Simulation summary

Task: estimate the binary-encounter-Bethe (BEB) theory on G0W0 levels//ωB97X-D3(BJ) result for gaseous CFClBr (name: bromochlorofluoromethyl radical) (remark: not checked against measurements).
Answer: total EI cross section (70 eV) 9.97 Å², total EI cross section (100 eV) 9.77 Å², total EI cross section (200 eV) 7.83 Å², total EI cross section (500 eV) 4.64 Å² and total EI cross section (1000 eV) 2.82 Å²

Task: estimate the binary-encounter-Bethe (BEB) theory on G0W0 levels//ωB97X-D3(BJ) result for gaseous InH3(OMe2) (name: (dimethyl ether)trihydridoindium) (remark: not checked against measurements).
Answer: total EI cross section (70 eV) 13.5 Å², total EI cross section (100 eV) 13.2 Å², total EI cross section (200 eV) 10.7 Å², total EI cross section (500 eV) 6.51 Å² and total EI cross section (1000 eV) 4.01 Å²